Q: What does rev-vdW-DF2 give for Hf(HN(CH3)2)(N(CH3)2)2N adsorbed on Hf/N-terminated HfN(100)?
A: The shortest adsorbate-to-substrate Hf–N bond distance is 2.19 Å, the d_min(Hf_ads-Hf_surf) is 3.02 Å, the shortest adsorbate-to-substrate N–Hf bond distance is 2.01 Å, the d_max(Hf-N) within the adsorbate is 2.41 Å and the d_max(C-N) within the adsorbate is 1.48 Å.